Relaxed structures from a DFT study of these cases:
- a regular As-As bond with added NH near the interface of Al2O3 on As-terminated GaAs(001)
- a regular As-As bond near the interface of Al2O3 on As-terminated GaAs(001)

They can include metastable forms and reference structures, such as a clean host or a free molecule. Learned potentials proposed many of the starting structures, and made any amorphous part.

A periodic cell (Al56As56Ga48H5NO78), relaxed in r2SCAN:
244
Lattice="11.3358 0 0 0 11.3358 0 -0.0883 -0.3394 31.3893" pbc="T T T"
As 9.635 3.435 0.053
As 3.657 3.512 0.257
As 1.159 6.518 0.283
As 7.551 7.276 0.292
As 0.902 0.381 0.375
H 0.094 5.462 0.524
As 10.349 10 0.549
As 4.878 10.123 0.729
As 6.587 0.561 0.916
Ga 8.603 5.26 1.376
Ga 11.202 2.486 1.593
Ga 5.409 2.66 1.728
Ga 2.742 5.251 1.684
Ga 0.068 8.059 1.804
Ga 5.932 8.157 1.86
Ga 2.79 11.001 1.868
Ga 8.611 10.919 2.065
As 7.109 3.947 2.984
As 4.281 6.714 3.031
As 1.354 3.823 3.134
As 9.876 6.656 3.104
As 1.484 9.466 3.238
As 4.162 1.146 3.268
As 9.978 1.14 3.274
As 7.185 9.513 3.435
Ga 8.457 2.551 4.542
Ga 5.696 5.304 4.469
Ga 11.316 5.273 4.527
Ga 2.919 8.048 4.585
Ga 0.046 10.955 4.603
Ga 5.651 11.017 4.632
Ga 2.754 2.527 4.658
Ga 8.598 8.022 4.693
As 7.107 1.094 5.992
As 4.279 3.927 5.97
As 9.907 3.897 5.996
As 1.455 6.654 5.966
As 7.081 6.654 6.016
As 4.272 9.527 6.004
As 9.997 9.522 6.028
As 1.418 1.036 6.05
Ga -0.018 2.462 7.418
Ga 5.683 2.499 7.388
Ga 2.873 5.299 7.422
Ga 8.513 5.276 7.431
Ga 0.095 8.104 7.397
Ga 5.706 8.124 7.412
Ga 2.862 10.949 7.417
Ga 8.537 10.969 7.383
As 4.295 1.046 8.79
As 9.931 1.032 8.842
As 1.443 3.868 8.817
As 7.106 3.863 8.84
As 4.293 6.718 8.845
As 9.97 6.71 8.783
As 1.482 9.515 8.836
As 7.131 9.551 8.81
Ga 2.879 2.443 10.208
Ga 0.031 5.307 10.217
Ga 5.722 5.299 10.25
Ga 8.571 8.119 10.198
Ga 0.034 10.918 10.214
Ga 5.714 10.986 10.216
Ga 8.505 2.442 10.259
Ga 2.913 8.145 10.278
As 1.478 0.986 11.591
As 4.311 3.853 11.621
As 9.916 3.912 11.619
As 1.457 6.72 11.634
As 7.184 6.714 11.637
As 9.955 9.51 11.646
As 7.103 1.026 11.69
As 4.362 9.569 11.677
Ga 0.02 2.43 12.899
Ga 2.902 5.294 12.992
Ga 5.697 2.468 13.118
Ga 8.531 5.292 13.137
Ga 0.044 8.109 13.08
Ga 5.856 8.178 13.072
Ga 8.518 10.891 13.065
Ga 2.907 10.97 13.082
As 9.909 1.087 14.313
As 1.468 3.788 14.261
As 4.405 6.716 14.331
As 4.293 1.048 14.536
As 1.48 9.524 14.461
As 7.08 3.916 14.568
As 10.014 6.668 14.563
As 7.236 9.505 14.642
Ga 0.133 -0.114 15.692
Ga 0.06 5.028 15.799
Ga 3.086 8.143 15.784
Ga 8.527 2.378 15.88
Ga 2.875 2.592 15.867
Ga 5.601 5.344 15.989
Ga 5.725 10.972 15.988
Ga 8.722 8.061 16.14
As 2.071 6.04 16.884
As 1.303 1.313 17.253
As 10.091 3.626 17.272
As 10.372 9.73 17.291
As 7.209 0.977 17.386
As 3.811 4.331 17.36
As 4.314 9.471 17.366
As 7.11 6.697 17.525
H 6.189 2.093 17.599
H 1.018 8.312 17.681
N 0.788 9.227 18.06
Al 2.22 10.495 18.09
H 1.658 6.327 18.306
Al 8.617 5.093 18.701
Al 9.756 9.935 19.614
O 9.652 6.012 19.747
Al 6.289 7.573 19.799
O 2.161 10.53 19.887
O 10.564 8.374 20.005
O 8.145 4.115 20.134
O 2.101 7.596 20.145
Al 0.915 9.095 20.127
O 8.091 10.089 20.089
O 4.884 6.478 20.188
O 5.944 1.285 20.298
O 2.696 2.054 20.34
O 5.319 8.915 20.474
O 11.04 10.821 20.507
Al 7.284 0.207 20.608
Al 1.376 0.66 20.588
O 8.43 1.545 20.633
O 5.334 3.628 20.58
Al 3.861 7.928 20.557
O 0.254 2.065 20.703
Al 4.425 2.102 20.696
Al 7.032 2.856 20.741
O 0.323 4.703 20.668
Al 1.515 6.018 20.833
O 7.699 7.64 20.832
O 2.782 4.786 20.864
Al 1.537 3.375 21.007
Al 9.846 4.693 21.007
Al 9.465 7.36 20.977
Al 4.526 5.066 21.207
Al 10.019 1.657 21.396
Al 7.709 9.167 21.87
O 0.938 9.148 21.997
O 9.709 3.276 22.183
O 9.665 6.025 22.214
O 9.452 8.944 22.193
O 3.589 7.884 22.306
O 7.22 10.896 22.288
O 1.726 0.633 22.372
O 4.326 1.74 22.444
Al 10.805 10.135 22.41
O 1.239 6.474 22.546
O 6.936 2.806 22.613
O 10.124 0.458 22.67
O 1.475 3.495 22.941
O 4.825 5.264 22.873
Al 1.951 8.076 22.934
Al 3.358 0.389 23.073
Al 4.906 8.769 23.117
O 6.655 8.479 23.189
O 4.155 10.28 23.151
Al 8.496 3.036 23.438
Al 5.521 2.323 23.585
Al 1.344 1.862 23.653
Al 1.286 5.134 23.715
Al 7.546 0.172 23.909
Al 9.484 5.902 23.931
O 11.155 10.284 24.215
O 8.587 1.564 24.349
O 8.442 4.485 24.406
O 5.994 0.824 24.487
O 8.737 7.369 24.494
Al 10.053 0.426 24.601
O 2.733 1.148 24.559
Al 4.608 5.188 24.584
O 2.03 8.59 24.634
O -0.033 1.822 24.693
O 11.059 5.356 24.661
O 2.683 5.63 24.658
O 8.673 10.412 24.701
O 4.95 3.392 24.823
Al 6.715 7.644 24.819
O 4.884 8.145 24.829
O 6.299 5.952 25.17
Al 9.114 8.852 25.379
Al 0.747 9.552 25.448
Al 3.527 8.883 25.701
Al 7.497 4.878 25.888
Al 5.536 0.227 26.096
O 4.14 10.5 26.078
Al 2.777 0.539 26.237
O 7.532 8.505 26.277
O 10.717 8.714 26.331
Al 2.682 5.976 26.42
Al -0.028 1.99 26.469
O 4.123 5.005 26.496
Al 10.797 5.092 26.456
O 1.702 10.495 26.496
O 10.274 0.534 26.564
Al 4.724 3.358 26.635
O 9.006 5.602 26.661
O 4.449 1.495 26.824
O 1.709 1.946 26.85
O 6.532 3.767 26.947
O 3.121 7.658 26.936
O 6.949 -0.036 26.982
O 10.596 3.473 27.047
O 1.072 5.601 27.015
Al 7.679 8.386 27.997
Al 11.09 8.668 28.13
Al 10.314 0.31 28.321
O 3.733 3.125 28.426
Al 8.832 5.642 28.442
O 7.406 6.717 28.5
Al 1.756 2.38 28.591
O 9.376 8.576 28.637
Al 6.93 0.116 28.691
Al 4.436 1.391 28.746
Al 6.782 3.55 28.723
O 1.025 7.616 28.711
Al 2.939 7.704 28.735
O 0.141 10.314 28.736
O 11.215 1.759 28.763
O 10.521 5.497 28.829
O 8.437 4.012 28.909
Al 1.014 5.736 28.933
O 5.124 -0.246 29.02
O 6.224 1.908 29.008
O 2.893 5.89 29.046
O 2.657 0.873 29.061
Al 10.556 3.536 29.091
O 8.782 -0.007 29.158
O 1.075 3.894 29.198
O 4.828 7.768 29.276
O 7.081 9.503 29.263
O 5.638 4.845 29.383
O 2.939 9.414 29.37
Al 1.742 10.728 29.515
Al 3.885 4.481 29.596
Al 6.088 6.546 29.726
Al 4.756 9.523 29.722
Al 8.785 9.693 29.972
H 6.877 0.398 30.853

A periodic cell (Al56As56Ga48H5NO78, charge -2), relaxed in r2SCAN:
244
Lattice="11.3358 0 0 0 11.3358 0 -0.0883 -0.3394 31.3893" pbc="T T T"
As 9.642 3.442 0.048
As 3.666 3.539 0.239
As 1.173 6.538 0.278
As 7.533 7.26 0.29
As 0.902 0.374 0.368
H 0.104 5.478 0.491
As 10.337 9.999 0.535
As 4.871 10.114 0.72
As 6.578 0.558 0.914
Ga 8.59 5.249 1.385
Ga 11.197 2.479 1.6
Ga 5.397 2.659 1.732
Ga 2.737 5.251 1.692
Ga 0.06 8.052 1.812
Ga 5.923 8.144 1.865
Ga 2.781 10.988 1.873
Ga 8.603 10.911 2.069
As 7.104 3.932 3.001
As 1.352 3.812 3.144
As 9.87 6.644 3.114
As 4.276 6.704 3.053
As 4.157 1.133 3.274
As 9.973 1.128 3.285
As 1.477 9.455 3.251
As 7.18 9.499 3.442
Ga 5.691 5.289 4.498
Ga 8.453 2.533 4.572
Ga 11.311 5.257 4.551
Ga 2.91 8.034 4.615
Ga 0.04 10.941 4.63
Ga 2.75 2.509 4.679
Ga 8.59 8.007 4.715
Ga 5.646 10.999 4.657
As 7.104 1.071 6.021
As 4.277 3.904 5.997
As 9.903 3.88 6.027
As 1.45 6.633 5.995
As 7.079 6.636 6.046
As 4.27 9.507 6.036
As 1.418 1.016 6.079
As 9.994 9.502 6.053
Ga 5.678 2.474 7.432
Ga 0.088 8.08 7.44
Ga 8.536 10.943 7.426
Ga -0.019 2.439 7.46
Ga 2.869 5.271 7.463
Ga 8.508 5.255 7.479
Ga 5.702 8.098 7.463
Ga 2.858 10.924 7.466
As 4.294 1.02 8.836
As 9.969 6.688 8.832
As 9.934 1.002 8.881
As 1.441 3.84 8.861
As 7.101 3.835 8.885
As 4.291 6.68 8.89
As 1.479 9.482 8.882
As 7.135 9.523 8.856
Ga 2.87 2.408 10.272
Ga 8.51 2.413 10.311
Ga 0.029 5.278 10.276
Ga 5.71 5.255 10.322
Ga 2.909 8.101 10.338
Ga 8.574 8.094 10.27
Ga 0.033 10.887 10.279
Ga 5.72 10.96 10.274
As 1.48 0.945 11.657
As 7.116 0.998 11.744
As 4.297 3.8 11.699
As 9.92 3.876 11.672
As 1.456 6.676 11.702
As 7.185 6.672 11.691
As 4.363 9.533 11.715
As 9.961 9.484 11.724
Ga 0.016 2.393 12.968
Ga 2.869 5.223 13.092
Ga 5.847 8.135 13.119
Ga 5.709 2.418 13.2
Ga 8.532 5.255 13.207
Ga 0.056 8.077 13.168
Ga 2.924 10.92 13.152
Ga 8.53 10.882 13.16
As 9.915 1.081 14.418
As 1.445 3.709 14.382
As 4.391 6.679 14.378
As 1.506 9.488 14.548
As 4.33 0.963 14.616
As 7.081 3.872 14.634
As 10.039 6.612 14.623
As 7.228 9.456 14.694
Ga 0.195 -0.093 15.767
Ga -0.034 4.909 15.927
Ga 3.076 8.043 15.886
Ga 8.539 2.411 16
Ga 2.891 2.463 15.953
Ga 5.61 5.34 16.033
Ga 5.702 10.84 16.115
Ga 8.719 8.012 16.167
As 2.039 5.942 16.922
As 10.385 9.705 17.266
As 7.181 0.933 17.437
As 1.387 1.213 17.397
As 3.829 4.274 17.374
As 10.038 3.583 17.483
H 6.129 2.022 17.623
As 7.085 6.738 17.585
As 4.339 9.249 17.563
H 0.99 8.263 17.735
N 0.795 9.206 18.059
Al 2.297 10.437 18.067
H 1.693 6.258 18.356
Al 8.593 5.14 18.652
Al 9.756 9.969 19.563
O 9.647 6.054 19.717
Al 6.279 7.625 19.823
O 2.185 10.501 19.897
O 10.545 8.416 20
O 4.846 6.552 20.134
O 2.047 7.613 20.108
Al 0.9 9.121 20.099
O 8.093 10.124 20.072
O 8.113 4.197 20.153
O 5.94 1.347 20.294
O 2.701 2.098 20.312
Al 7.298 0.27 20.54
Al 1.379 0.685 20.486
Al 3.803 7.999 20.469
O 11.033 10.862 20.469
O 8.431 1.609 20.602
O 5.32 3.688 20.582
O 0.264 2.095 20.693
Al 4.419 2.159 20.674
Al 7.022 2.919 20.726
O 0.311 4.728 20.652
Al 1.487 6.049 20.808
O 7.704 7.683 20.832
O 5.352 8.903 20.805
O 2.769 4.83 20.855
Al 9.459 7.385 20.947
Al 1.531 3.406 20.965
Al 9.822 4.724 20.953
Al 4.508 5.14 21.171
Al 10.023 1.7 21.354
Al 7.732 9.232 21.838
O 0.916 9.177 21.976
O 9.71 3.312 22.158
O 9.661 6.051 22.182
O 3.524 7.897 22.231
O 9.458 8.993 22.194
O 7.231 10.968 22.24
O 1.726 0.644 22.306
O 4.318 1.751 22.418
Al 10.807 10.184 22.368
O 1.206 6.499 22.528
O 10.117 0.504 22.638
O 6.928 2.842 22.601
O 4.843 5.341 22.835
Al 4.962 8.8 22.832
O 1.483 3.512 22.909
Al 1.927 8.104 22.898
Al 3.349 0.382 23.016
O 4.147 10.273 23.149
O 6.715 8.568 23.187
Al 8.495 3.066 23.403
Al 1.338 1.866 23.582
Al 5.511 2.34 23.554
Al 1.287 5.147 23.668
Al 7.546 0.206 23.868
Al 9.496 5.922 23.89
O 11.162 10.344 24.184
O 8.584 1.6 24.328
O 8.454 4.509 24.388
O 5.993 0.848 24.464
O 2.718 1.148 24.509
Al 4.619 5.242 24.54
O 8.762 7.377 24.481
Al 10.05 0.465 24.559
O -0.027 1.857 24.649
O 11.064 5.359 24.631
O 2.68 5.643 24.622
O 2.014 8.627 24.603
O 4.877 8.106 24.672
O 8.674 10.456 24.682
O 4.939 3.429 24.78
Al 6.685 7.681 24.758
O 6.31 5.979 25.15
Al 9.105 8.88 25.327
Al 0.749 9.604 25.414
Al 3.576 8.866 25.56
Al 7.509 4.91 25.86
O 4.117 10.493 26.036
Al 5.516 0.222 26.052
Al 2.762 0.56 26.189
O 7.521 8.527 26.239
O 10.714 8.759 26.291
Al -0.013 2.028 26.413
Al 10.801 5.105 26.411
Al 2.679 6.001 26.373
O 10.269 0.596 26.546
O 4.119 5.031 26.471
O 1.641 10.576 26.49
Al 4.723 3.383 26.587
O 9.02 5.615 26.654
O 4.44 1.505 26.787
O 1.716 1.99 26.82
O 6.533 3.789 26.912
O 3.142 7.687 26.865
O 6.918 -0.037 26.958
O 10.617 3.497 27.039
O 1.067 5.631 26.987
Al 7.684 8.411 27.958
Al 11.094 8.707 28.079
Al 10.323 0.358 28.294
O 3.738 3.143 28.398
Al 8.842 5.659 28.432
O 7.421 6.745 28.487
Al 1.758 2.405 28.563
O 9.384 8.602 28.6
Al 6.925 0.133 28.663
Al 4.434 1.409 28.707
Al 6.777 3.573 28.686
O 1.028 7.649 28.66
Al 2.948 7.738 28.665
O 0.127 10.344 28.723
O 11.233 1.787 28.779
O 10.526 5.514 28.849
O 8.428 4.035 28.899
Al 1.019 5.77 28.899
O 5.122 -0.224 29.015
O 2.656 0.898 29.041
O 6.224 1.927 28.972
O 2.896 5.928 29.012
O 8.786 0.031 29.123
Al 10.581 3.562 29.09
O 1.098 3.927 29.178
O 4.837 7.799 29.235
O 7.1 9.529 29.235
O 5.633 4.871 29.344
O 2.934 9.437 29.335
Al 1.736 10.754 29.486
Al 3.88 4.508 29.561
Al 6.091 6.57 29.699
Al 4.741 9.544 29.706
Al 8.805 9.729 29.927
H 6.875 0.39 30.85

A periodic cell (Al56As56Ga48H5NO78, charge -1, net moment 1 μB), relaxed in r2SCAN:
244
Lattice="11.3358 0 0 0 11.3358 0 -0.0883 -0.3394 31.3893" pbc="T T T"
As 9.64 3.438 0.047
As 3.663 3.526 0.243
As 1.168 6.53 0.276
As 7.54 7.267 0.291
As 0.904 0.377 0.367
H 0.101 5.471 0.5
As 10.343 10 0.539
As 4.873 10.118 0.722
As 6.582 0.559 0.912
Ga 8.598 5.253 1.379
Ga 11.201 2.481 1.593
Ga 5.403 2.658 1.727
Ga 2.739 5.25 1.685
Ga 0.064 8.055 1.805
Ga 5.926 8.151 1.863
Ga 2.785 10.994 1.869
Ga 8.607 10.915 2.065
As 7.107 3.938 2.991
As 4.278 6.708 3.041
As 1.353 3.817 3.137
As 9.873 6.65 3.107
As 1.48 9.46 3.243
As 4.16 1.138 3.269
As 9.976 1.134 3.277
As 7.183 9.506 3.437
Ga 5.694 5.296 4.482
Ga 11.314 5.264 4.537
Ga 8.456 2.541 4.556
Ga 2.914 8.041 4.599
Ga 0.043 10.948 4.615
Ga 5.649 11.008 4.644
Ga 2.753 2.518 4.666
Ga 8.594 8.014 4.702
As 7.106 1.082 6.006
As 4.279 3.915 5.983
As 9.906 3.888 6.011
As 1.453 6.643 5.98
As 7.081 6.645 6.03
As 4.272 9.517 6.021
As 9.996 9.512 6.039
As 1.419 1.026 6.064
Ga -0.017 2.451 7.438
Ga 5.681 2.486 7.408
Ga 2.872 5.285 7.442
Ga 0.092 8.092 7.416
Ga 5.705 8.111 7.437
Ga 2.86 10.937 7.44
Ga 8.537 10.955 7.404
Ga 8.512 5.265 7.453
As 4.295 1.033 8.813
As 1.444 3.853 8.84
As 9.971 6.699 8.807
As 7.135 9.536 8.835
As 9.934 1.017 8.862
As 7.105 3.849 8.862
As 4.293 6.698 8.869
As 1.482 9.498 8.858
Ga 2.876 2.425 10.24
Ga 0.032 5.294 10.244
Ga 8.575 8.106 10.233
Ga 0.035 10.902 10.245
Ga 5.717 10.973 10.244
Ga 8.507 2.427 10.283
Ga 5.718 5.276 10.285
Ga 2.913 8.124 10.306
As 1.483 0.962 11.625
As 9.919 3.895 11.643
As 7.109 1.011 11.718
As 4.307 3.825 11.664
As 1.459 6.699 11.67
As 7.186 6.693 11.665
As 9.962 9.495 11.687
As 4.364 9.551 11.698
Ga 0.019 2.411 12.923
Ga 2.892 5.264 13.039
Ga 0.056 8.095 13.125
Ga 5.853 8.155 13.094
Ga 2.92 10.944 13.118
Ga 8.521 10.881 13.108
Ga 5.703 2.44 13.161
Ga 8.533 5.274 13.166
As 1.462 3.746 14.31
As 9.917 1.077 14.354
As 4.401 6.701 14.364
As 1.504 9.502 14.515
As 4.315 1.001 14.586
As 7.082 3.896 14.602
As 10.023 6.647 14.592
As 7.23 9.48 14.673
Ga 0.162 -0.11 15.718
Ga 0.036 4.987 15.833
Ga 8.525 2.373 15.914
Ga 2.881 2.53 15.902
Ga 3.092 8.098 15.852
Ga 5.606 5.34 16.014
Ga 5.713 10.901 16.061
Ga 8.718 8.041 16.157
As 2.061 5.992 16.906
As 1.328 1.274 17.317
As 10.041 3.639 17.332
As 10.375 9.723 17.279
As 7.206 0.952 17.411
As 3.82 4.297 17.368
As 4.338 9.358 17.502
H 6.176 2.059 17.614
As 7.091 6.722 17.569
H 1.005 8.296 17.703
N 0.789 9.223 18.059
Al 2.252 10.476 18.081
H 1.654 6.277 18.33
Al 8.599 5.128 18.694
Al 9.754 9.953 19.589
O 9.656 6.033 19.741
Al 6.28 7.598 19.845
O 2.171 10.517 19.893
O 10.552 8.395 19.997
O 8.129 4.156 20.147
O 4.853 6.513 20.147
O 2.061 7.598 20.12
Al 0.904 9.109 20.112
O 8.088 10.106 20.084
O 5.944 1.311 20.296
O 2.697 2.073 20.326
Al 1.376 0.67 20.547
Al 3.81 7.945 20.525
O 11.037 10.84 20.488
Al 7.298 0.242 20.585
O 8.434 1.581 20.615
O 5.325 3.654 20.576
O 0.257 2.078 20.695
Al 4.422 2.124 20.685
Al 7.026 2.887 20.735
O 0.314 4.708 20.66
Al 1.491 6.03 20.825
O 7.711 7.661 20.839
O 5.336 8.876 20.776
O 2.771 4.809 20.861
Al 1.533 3.387 20.988
Al 9.835 4.708 20.99
Al 9.471 7.374 20.97
Al 4.512 5.098 21.184
Al 10.022 1.68 21.38
Al 7.735 9.204 21.861
O 0.928 9.16 21.985
O 9.708 3.292 22.175
O 9.663 6.036 22.204
O 9.468 8.968 22.193
O 1.723 0.637 22.342
O 3.532 7.858 22.274
O 7.236 10.937 22.27
O 4.322 1.737 22.429
Al 10.813 10.163 22.395
O 1.204 6.483 22.539
O 6.931 2.82 22.606
O 10.121 0.481 22.655
O 4.843 5.299 22.846
O 1.479 3.5 22.924
Al 1.928 8.084 22.927
Al 4.953 8.777 22.892
Al 3.353 0.375 23.044
O 4.141 10.259 23.131
O 6.707 8.531 23.189
Al 8.493 3.048 23.425
Al 1.344 1.862 23.622
Al 5.514 2.324 23.57
Al 1.283 5.136 23.694
Al 7.546 0.185 23.899
Al 9.492 5.909 23.917
O 11.166 10.321 24.201
O 8.584 1.58 24.343
O 8.446 4.495 24.398
O 5.989 0.828 24.474
O 2.729 1.144 24.532
O 8.758 7.372 24.49
Al 10.053 0.446 24.584
Al 4.618 5.216 24.556
O 2.682 5.637 24.632
O 2.016 8.614 24.624
O -0.029 1.842 24.672
O 11.061 5.35 24.65
O 4.883 8.115 24.701
O 8.68 10.431 24.694
O 4.945 3.408 24.797
Al 6.693 7.666 24.779
O 6.306 5.966 25.156
Al 9.108 8.862 25.357
Al 0.75 9.588 25.44
Al 3.572 8.857 25.597
Al 7.502 4.895 25.874
O 4.119 10.485 26.046
Al 5.517 0.213 26.072
Al 2.766 0.553 26.215
O 7.52 8.513 26.255
O 10.715 8.741 26.312
Al -0.019 2.011 26.442
Al 10.8 5.099 26.439
Al 2.683 5.987 26.39
O 4.124 5.017 26.475
O 1.648 10.564 26.505
O 10.268 0.571 26.555
Al 4.723 3.369 26.608
O 9.012 5.609 26.656
O 4.441 1.493 26.801
O 1.716 1.983 26.829
O 6.532 3.777 26.927
O 3.145 7.672 26.886
O 6.927 -0.045 26.965
O 10.604 3.485 27.047
O 1.074 5.615 26.997
Al 7.678 8.399 27.975
Al 11.09 8.687 28.105
Al 10.319 0.335 28.306
O 3.744 3.136 28.404
Al 8.837 5.653 28.436
O 7.413 6.731 28.491
Al 1.756 2.394 28.574
O 9.377 8.587 28.616
Al 6.927 0.123 28.672
Al 4.436 1.4 28.723
Al 6.78 3.561 28.702
O 1.031 7.634 28.675
Al 2.949 7.723 28.686
O 0.129 10.327 28.733
O 11.229 1.772 28.768
O 10.527 5.509 28.83
O 8.433 4.026 28.903
Al 1.021 5.755 28.912
O 5.123 -0.235 29.014
O 2.657 0.888 29.045
O 6.227 1.916 28.984
O 2.899 5.911 29.02
O 8.783 0.012 29.136
Al 10.57 3.55 29.088
O 1.089 3.913 29.186
O 4.835 7.785 29.249
O 7.089 9.517 29.247
O 2.938 9.427 29.344
O 5.638 4.859 29.361
Al 1.74 10.741 29.492
Al 3.885 4.496 29.573
Al 6.09 6.559 29.711
Al 4.748 9.534 29.711
Al 8.794 9.712 29.947
H 6.874 0.394 30.849

A periodic cell (Al56As56Ga48H5NO78, charge +1, net moment 1 μB), relaxed in HSE06:
244
Lattice="11.3358 0 0 0 11.3358 0 -0.0883 -0.3394 31.3893" pbc="T T T"
As 9.618 3.484 0.031
As 3.608 3.521 0.275
As 1.092 6.521 0.25
As 7.556 7.358 0.304
As 0.859 0.421 0.372
H 0.032 5.471 0.536
As 10.334 10.057 0.559
As 4.852 10.187 0.743
As 6.552 0.609 0.908
Ga 8.584 5.32 1.373
Ga 11.165 2.563 1.609
Ga 5.377 2.705 1.742
Ga 2.705 5.304 1.669
Ga 0.035 8.097 1.783
Ga 5.898 8.211 1.864
Ga 2.746 11.055 1.877
Ga 8.569 10.976 2.06
As 7.067 4.018 2.975
As 4.227 6.781 3.021
As 1.312 3.897 3.135
As 9.834 6.721 3.102
As 1.427 9.521 3.233
As 4.115 1.204 3.271
As 9.926 1.207 3.267
As 7.136 9.582 3.434
Ga 8.401 2.621 4.543
Ga 11.265 5.342 4.535
Ga 5.64 5.375 4.464
Ga 2.864 8.116 4.59
Ga 11.32 11.02 4.6
Ga 5.596 11.082 4.637
Ga 2.699 2.593 4.661
Ga 8.542 8.091 4.694
As 1.338 1.119 6.048
As 7.036 1.176 5.997
As 4.208 4.014 5.971
As 9.839 3.978 5.999
As 1.383 6.739 5.975
As 7.008 6.738 6.017
As 4.202 9.61 6.01
As 9.918 9.609 6.033
Ga 11.239 2.547 7.428
Ga 5.604 2.587 7.388
Ga 2.797 5.386 7.432
Ga 8.438 5.361 7.43
Ga 0.009 8.191 7.399
Ga 5.63 8.21 7.42
Ga 2.779 11.039 7.412
Ga 8.457 11.057 7.397
As 4.189 1.156 8.791
As 1.35 3.969 8.836
As 7.017 3.964 8.842
As 9.877 6.807 8.796
As 1.382 9.62 8.83
As 7.038 9.647 8.831
As 9.837 1.135 8.864
As 4.199 6.822 8.861
Ga 2.782 2.553 10.229
Ga 5.636 5.405 10.247
Ga 11.27 5.412 10.234
Ga 8.475 8.212 10.217
Ga 11.279 11.019 10.22
Ga 5.593 11.091 10.205
Ga 8.402 2.554 10.273
Ga 2.793 8.255 10.273
As 1.367 1.102 11.62
As 4.213 3.984 11.643
As 9.802 4.04 11.648
As 6.959 1.144 11.682
As 1.349 6.842 11.664
As 7.06 6.825 11.669
As 9.869 9.61 11.661
As 4.203 9.706 11.676
Ga 11.221 2.532 12.906
Ga 2.819 5.442 13.011
Ga 5.671 8.305 13.029
Ga 8.379 10.997 13.004
Ga 5.59 2.608 13.129
Ga 11.272 8.219 13.126
Ga 2.783 11.104 13.12
Ga 8.419 5.427 13.168
As 1.356 3.931 14.25
As 9.743 1.177 14.28
As 4.277 6.879 14.419
As 1.357 9.675 14.542
As 4.153 1.221 14.598
As 6.986 4.009 14.616
As 9.867 6.832 14.627
As 7.072 9.602 14.551
Ga 11.111 11.154 15.711
Ga 11.283 5.179 15.751
Ga 5.764 -0.141 15.885
Ga 8.428 2.464 15.908
Ga 2.792 2.856 15.891
Ga 2.856 8.235 15.866
Ga 5.501 5.438 15.996
Ga 8.547 8.309 16.138
As 1.899 6.195 16.953
As 0.866 1.619 17.064
As 10.21 3.556 17.228
As 4.243 9.781 17.167
As 9.496 10.257 17.232
As 3.689 4.534 17.436
As 7.017 1.197 17.502
H 5.9 2.276 17.535
As 7.16 6.64 17.525
H 0.673 11.055 18.214
H 1.399 6.5 18.34
N 1.207 0.554 18.447
Al 8.799 5.115 18.63
Al 10.024 9.804 19.508
Al 4.28 10.167 19.563
O 9.803 6.02 19.731
Al 6.429 7.325 19.779
O 10.911 8.277 19.946
O 5.352 0.225 20.122
O 8.289 4.193 20.115
O 5.113 8.648 20.108
O 2.594 10.194 20.135
O 8.36 10.057 20.154
Al 1.45 0.561 20.337
O 2.758 1.968 20.282
O 2.256 7.396 20.272
O 5.515 3.189 20.442
Al 1.212 9.006 20.439
Al 7.261 0.043 20.466
O 5.161 6.18 20.48
O 0.04 10.575 20.535
O 8.268 1.507 20.622
Al 4.462 1.741 20.606
O 0.252 1.952 20.718
O 0.399 4.569 20.66
Al 7.283 2.994 20.839
Al 3.964 7.469 20.758
O 7.794 7.65 20.83
O 2.883 4.623 20.864
Al 1.59 5.837 20.869
Al 9.638 7.353 20.95
Al 1.573 3.205 21.022
Al 9.942 4.684 20.994
Al 4.629 4.628 21.182
Al 9.997 1.604 21.376
Al 7.895 9.134 21.928
O 9.687 3.219 22.125
O 9.765 5.994 22.211
O 9.641 8.843 22.155
O 1.089 8.966 22.205
O 7.233 10.826 22.214
O 1.801 0.571 22.265
O 4.426 1.639 22.369
Al 10.973 10.077 22.412
O 3.784 7.639 22.488
O 10.139 0.34 22.565
O 7.026 2.853 22.613
O 1.34 6.298 22.568
O 1.511 3.389 22.941
O 4.882 4.465 22.89
O 4.179 10.186 22.904
Al 3.416 0.322 23.021
Al 2.095 7.838 23.07
O 6.692 8.436 23.188
Al 4.954 8.756 23.292
Al 5.463 2.553 23.475
Al 8.565 3.008 23.473
Al 1.358 1.722 23.577
Al 7.543 0.166 23.834
Al 1.328 4.995 23.768
Al 9.552 5.878 23.944
O 11.247 10.284 24.213
O 8.654 1.498 24.287
O 6.032 0.893 24.39
O 8.49 4.465 24.396
O 2.749 1.05 24.501
O 8.775 7.346 24.477
Al 10.078 0.353 24.568
O -0.013 1.75 24.627
Al 4.62 5.003 24.623
O 2.786 5.56 24.621
O 8.693 10.355 24.608
O 11.111 5.31 24.692
O 2.087 8.439 24.709
Al 6.75 7.616 24.854
O 4.966 3.267 24.976
O 6.293 5.89 25.047
O 4.95 8.214 24.967
Al 9.14 8.826 25.378
Al 0.804 9.472 25.433
Al 3.504 8.963 25.84
Al 7.504 4.852 25.866
O 4.259 10.559 25.95
Al 5.612 0.33 26.021
Al 2.866 0.498 26.199
O 7.591 8.466 26.287
O 10.75 8.701 26.315
Al 0.001 1.944 26.406
Al 2.762 5.99 26.414
O 1.936 10.295 26.432
O 10.331 0.472 26.524
O 4.174 4.994 26.507
Al 10.837 5.083 26.537
O 8.995 5.579 26.618
O 1.725 1.827 26.833
Al 4.747 3.34 26.751
O 6.997 0.018 26.931
O 4.462 1.473 26.852
O 10.633 3.42 26.989
O 6.564 3.792 26.983
O 1.165 5.569 26.978
O 3.197 7.641 26.992
Al 7.725 8.365 28.013
Al 11.129 8.647 28.134
Al 10.345 0.278 28.293
O 3.787 3.118 28.434
Al 8.839 5.618 28.394
O 7.432 6.701 28.506
Al 6.953 0.095 28.645
Al 1.735 2.321 28.579
O 10.566 5.482 28.629
O 9.418 8.568 28.638
O 11.224 1.731 28.743
O 1.058 7.585 28.692
O 0.205 10.303 28.685
Al 4.458 1.361 28.755
Al 6.82 3.538 28.755
Al 2.972 7.678 28.781
O 8.486 3.993 28.887
Al 1.066 5.705 28.909
O 5.151 -0.276 28.99
O 6.247 1.893 28.996
O 8.811 -0.018 29.118
O 2.678 0.861 29.087
Al 10.565 3.498 29.063
O 1.079 3.861 29.15
O 2.926 5.867 29.084
O 7.121 9.509 29.229
O 4.847 7.766 29.318
O 5.679 4.833 29.426
O 2.946 9.399 29.397
Al 3.919 4.46 29.639
Al 1.76 10.72 29.567
Al 6.115 6.548 29.757
Al 4.758 9.523 29.752
Al 8.805 9.699 29.969
H 6.827 0.448 30.841
